Calculated properties

formula & space group & system & theory & remark & result \\
\hline
BCl₃ adsorbed on H-terminated Ge(110), with one H on each top Ge atom & - & coverage 0.74 per nm², intact & RPBE-D3//r2SCAN+rVV10 & not checked against measurements & E_ads (negative for stable adsorption) -0.29 eV \\
pristine InAs(110) & - & etch step HCl(g) → Cl (on 1 In) + H (on 1 As) (HCl splitting its H-Cl bond, starting over In and As), 1.57 nm² cell & r2SCAN+rVV10 & charges from the smooth valence density & Bader charge of the reacting In atom at the transition state 0.73 e; Bader charge of the reacting As atom at the transition state -0.71 e; Bader charge of the reacting Cl atom at the transition state -0.49 e; Bader charge of the reacting H atom at the transition state 0.28 e \\
elementary step CH₃CHNCH₃* + * → CH₃CNCH₃* + H* on NiAl(100) with Al termination & - & - & rev-vdW-DF2 & - & d(C–H) at the transition state for the bond being cleaved 1.49 angstrom; rigid-slab imaginary frequency at the first-order saddle point, given as a positive number 688 cm^-1; q_Bader(ads) at the TS -1.54 e; E_ZPE(TS) − E_ZPE(IS) -0.15 eV \\
wet-etch step in which HF in water breaks the Hf-O bond of the HfO₂ cluster model Hf(OH)₃-OHf(OH)₃ & - & 3 further explicit waters, etchant at 1 mol/L, an alternative to the lowest path found, a path on which the metal first binds the new group & r2SCAN-D4/SMD//B3LYP-D4 & this method missed its lab check; the metal has fewer neighbors than in many solids, so may react far more easily than its film; the metal may hold too few waters; ωB97M-V's barriers on metals are below measured ones; forms with a further bridge, which can be much lower, were left out & overall free-energy barrier ΔG‡ (25 °C, largest climb from the reactants or any earlier minimum) 50.5 kJ/mol \\
Mg and Ti co-doped wurtzite AlN (8.33% and 8.33% of cation sites, respectively) & - & (0001) film at +3% biaxial strain, one quasi-random Al40Mg4Ti4N48 cell, uniform polarization reversal through the layered hexagonal structure & r²SCAN & the same calculation in r2SCAN+rVV10 missed its lab check; real films switch at far lower fields & intrinsic E_c from the steepest slope of the path (forward) 16.3 MV/cm; intrinsic E_c from the steepest slope of the path (backward) 15.4 MV/cm \\
surface reaction CH₃NC_ads → CH₂NC_ads + H_ads on RuAl(110), Al/Ru termination & - & - & r2SCAN+rVV10//rev-vdW-DF2 & the same calculation in rev-vdW-DF2 missed its lab check; the slab's lower magnetic state isn't used & activation energy (E_a) relative to the adsorbed reactant state 0.96 eV \\
β-Si₃N₄(0001) (NH₂: 6.0 nm⁻², NH: 6.0 nm⁻²) & - & band of the C-C stretch of CH2 bonded to C and Si (mixed with the C-C stretch of CH3 bonded to C; rock of CH3 bonded to C; the lower in wavenumber of 2 such; one mode per cell) at the reacting site after the step N-H* + Si(nPr)(OMe)3 → N-Si(nPr)(OMe)2* + MeOH, 1.5 nm² cell & r2SCAN+rVV10 & not checked against measurements; the product may have lower forms & IR intensity per cell with the field normal to the surface 0.2 km/mol \\
gas-phase dissociative ionization e⁻ + Ti(vinyl)4 → Ti(vinyl)3 + C2H3⁺ + 2 e⁻ & - & - & CCSD(T)//ωB97X-D3(BJ) & not checked against measurements & 0 K thermochemical threshold energy 11.38 eV \\
initially clean TiN(100) with 2.8/nm² of its N exchanged for O & - & recoil ejection of TiO2 from the surface, kick along the outward normal to the group TiO2 as a whole with ligands that it shared with its neighbours, which has 3 Ti-N and 8 O-Ti bonds to the surface and whose Ti lies 0.22 Å below the highest atom, 0.71 nm² cell at 0 K & r²SCAN & not checked against measurements & unrelaxed binding energy of TiO₂ (cost of removal as a neutral unit, all atoms fixed) 16.36 eV \\
the aqueous conversion of [Hg(C5H7O2)(H2O)3]⁺ (roughly seesaw, singlet, ligand bound by 1 C) to [Hg(C5H7O2)(H2O)2]⁺ (T-shaped, singlet, ligand bound by 1 C) & - & balanced by liquid water; ligand, in any protonation state: acetylacetonate & r2SCAN-D4/SMD//B3LYP-D4 with no outer waters & not checked against measurements & standard-state Gibbs free energy change (25 °C) 2.3 kJ/mol \\
wurtzite aluminium nitride & - & boron–hafnium complex (BAl–HfAl), charge 0, spin 1/2, about C1 symmetry, nucleus: Hf with 5 N at 2.06 to 2.82 Å, part of the defect and with the most spin & r2SCAN on HSE06 geometries & hardly checked against measurements for such a metal; the orbital term is left out, and may be large; the isotropic part lacks core polarization & isotropic component of the ¹⁷⁷Hf hyperfine tensor 62.4 MHz; dipolar ¹⁷⁷Hf hyperfine coupling constant T (A∥ = a_iso + 2T) 9.41 MHz \\
zinc-blende GaAs & F-43m & As on Ga's site next to Be on Ga's site, in its lowest form at each charge & HSE06 & - & minimum principal component of the elastic dipole tensor for q = 0 (positive = expansive) -3.5 eV; intermediate eigenvalue of the elastic dipole tensor in charge state 0 (positive for lattice expansion) -3.2 eV; P_1 in the 0 charge state (elastic dipole principal values ordered P_1 ≥ P_2 ≥ P_3, positive for dilatation of the crystal) -2.0 eV \\
underdense amorphous InGaZnO₄ of density 5.53 g/cm³ & - & O atom (of a hydroxyl; neighbours Zn at 2.05 Å (which has 4 O), In at 2.12 Å (5 O); H at 0.967 Å; 0.97 Å from the defect) at interstitial H (charge +1; as a hydroxyl; nearest metals In at 2.5 Å, Zn at 2.6 Å, Zn at 2.8 Å, Ga at 2.9 Å and Zn at 3.2 Å) & LAK with a full core hole on r2SCAN geometries & such values missed their lab check; a learned potential made the glass & oxygen K-edge absorption threshold shift ΔE relative to the same atom in the absence of the defect 2.20 eV; O K-edge XAS spectral centroid relative to that of the same atom in the absence of the defect 0.75 eV \\
4H-SiC & P63mc & vanadium (V, which isn't a vacancy) on Si's site next to a vacancy of C, 4H polytype, charge +1, spin 1, on the hexagonal site of C and the hexagonal site of Si, about C3v symmetry, nucleus: V with 3 C at 2.01 to 2.02 Å, part of the defect and with the most spin & PBEsol on HSE06 geometries & - & local spin population from Voronoi analysis 1.488 electrons \\
CH₃CH₂I(a) → CH₃CHI(a) + H(a) on the Mo(110) surface with a preadsorbed oxygen density of 10.7 atoms/nm² & - & 1.12 nm² cell & rev-vdW-DF2 & not checked against measurements; the layer rearranges into a higher form than its reference, and a lower one may exist; an adsorbed state may be short-lived; the layer rearranges into a lower form than its reference; the layer has a lower arrangement that the search missed & reaction energy with each species adsorbed separately 0.33 eV \\
diamond cubic elemental silicon & - & germanium–lithium complex (Ge(Si)–Liᵢ), charge +1, C3v symmetry, atom: the defect's Li, with 1 Ge and 9 Si as neighbours & r²SCAN & - & on-site IFC along the stiffest principal axis (rest of the lattice fixed) 4.15 eV/Å²; on-site force constant along the intermediate principal axis (all other atoms fixed) 3.97 eV/Å²; on-site force constant along the softest direction (all other atoms fixed) 3.94 eV/Å² \\